First-principles data

| formula | case | theory | remark | H(298 K) − ΣH(free reactants, 298 K) [kJ mol⁻¹] |
|---|---|---|---|---|
| the reactant complex of the gas-phase protolysis W(CH3)6 + HCOOH → W(HCOO)(CH3)5 + CH4 | singlet | ωB97M-V//ωB97X-D3(BJ) | not checked against measurements | -21.3 |
| product complex of the gas-phase protolysis Ir(acac)(CO)2 + CH3SH → Ir(CH3S)(CO)2 + Hacac | singlet; Hacac: acetylacetone (enol), acac: acetylacetonate | PW6B95-D3(BJ)//ωB97X-D3(BJ) | not checked against measurements | -6.5 |
| intermediate of the gas-phase silylation Pt(CH3)2(cod) + Si2Cl6 → Pt(SiCl3)(CH3)(cod) + SiCl3CH3 | singlet, whose only reacting bonds are the old Pt-C and the new Pt-Si; cod: 1,5-cyclooctadiene | PBE0-D3(BJ)//ωB97X-D3(BJ) | not checked against measurements | -65.7 |
| the product complex of the gas-phase protolysis InCp + HCl → InCl + CpH | singlet | PBE0-D3(BJ)//ωB97X-D3(BJ) | not checked against measurements | -61.7 |
| reactant complex of the gas-phase protolysis MnCp2 + CH3C(O)OH → Mn(CH3C(O)O)Cp + CpH | sextet | PBE0-D3(BJ)//ωB97X-D3(BJ) | not checked against measurements; a ground state's spin is unsure | -30.7 |
| prereaction complex for gas-phase formation of MoO2(OOH)I and HI from MoO2I2 and H2O2 by protonolysis | singlet | r2SCAN-D4//ωB97X-D3(BJ) | not checked against measurements | -34.2 |
| reactant complex of the gas-phase protolysis Rh(EtCp)(chd) + HCOOH → Rh(HCOO)(chd) + EtCpH | singlet; EtCpH: 1-ethylcyclopentadiene, chd: 1,3-cyclohexadiene | r2SCAN-D4//ωB97X-D3(BJ) | not checked against measurements | -33.0 |
| reactant complex of the gas-phase reaction MoH2Cp2 + Si(CH3)(OSiH3)3 → MoH2(CH3)Cp + Si(OSiH3)3(cyclo[CHCHCHCHCH]) | singlet; second reactant: a molecular model of a methyl; surface modeled: a low-k organosilicate | r2SCAN-D4//ωB97X-D3(BJ) | not checked against measurements | -23.9 |
| prereaction complex for gas-phase formation of Ru(OH)2(CO)3 and HCl from Ru(OH)Cl(CO)3 and H2O by protonolysis | singlet | PBE0-D3(BJ)//ωB97X-D3(BJ) | not checked against measurements | -90.7 |
| encounter complex of Ga(C2H5)3 and CH3C(O)OH in the gas-phase protolysis yielding Ga(CH3C(O)O)(C2H5)2 and C2H6 | singlet | ωB97M-V//ωB97X-D3(BJ) | not checked against measurements | -59.3 |
| pre-reaction complex of the gas-phase ligand exchange Ti(CH3)Cl3 + AlCl3 → TiCl4 + Al(CH3)Cl2 | singlet | PBE0-D3(BJ)//ωB97X-D3(BJ) | not checked against measurements | -75.3 |
| the reactant complex of the gas-phase abstraction Rh(MeCp)(chd) + F → Rh(cyclo[CH2CHCHCHCHCH])(MeCp) + HF | doublet; chd: 1,3-cyclohexadiene | ωB97M-V//ωB97X-D3(BJ) | not checked against measurements | -243.5 |
| the reactant complex of the gas-phase protolysis IrCl3 + HN(CH3)2 → Ir(N(CH3)2)Cl2 + HCl | triplet | ωB97M-V//ωB97X-D3(BJ) | not checked against measurements; strong spin-orbit coupling is left out | -201.5 |
| complex of InH2F with SiH3F formed when InHF2 and SiH4 exchange ligands in the gas phase | singlet | ωB97M-V//ωB97X-D3(BJ) | not checked against measurements | -115.8 |
| prereaction complex for gas-phase formation of VO(NH2NH)Cl2 and HCl from VOCl3 and N2H4 by protonolysis | singlet | PW6B95-D3(BJ)//ωB97X-D3(BJ) | not checked against measurements | -69.5 |
| the reactant complex of the gas-phase ligand exchange PtCl2(CO)2 + Al(C2H5)3 → Pt(C2H5)Cl(CO)2 + Al(C2H5)2Cl | singlet | r2SCAN-D4//ωB97X-D3(BJ) | not checked against measurements | -49.8 |